r2SCAN gives tetragonal EuPt$_2$Si$_2$ (P4/nmm) a volume of 18 Å³/atom.
r2SCAN+rVV10 gives tetragonal CoMnTe$_2$ (P-4m2) a volume of 25 Å³/atom.
r2SCAN gives orthorhombic MgZnO$_2$ (Pmc2$_1$) a volume of 12 Å³/atom.
r2SCAN+U predicts that a random alloy of LuV$_{0.75}$Co$_{0.25}$O$_3$ (Pnma) has a volume of 11 Å³/atom.